Simulation summary

Task: estimate the PBEsol (partly with r2SCAN force constants) + T-matrix and Boltzmann transport result for As on Ga's site in beta-Ga2O3 (C2/m) (octahedral Ga site, neutral, 1e20 defects/cm³) (remark: the same calculation in r2SCAN missed its lab check).
Answer: mean phonon-defect scattering rate from the mass change alone (1.5 THz) 0.0029 ns⁻¹, mean phonon-defect scattering rate from the mass change alone (2 THz) 0.012 ns⁻¹, mean phonon-defect scattering rate from the mass change alone (3 THz) 0.065 ns⁻¹, mean phonon-defect scattering rate from the mass change alone (4 THz) 0.45 ns⁻¹ and mean phonon-defect scattering rate from the mass change alone (6 THz) 0.33 ns⁻¹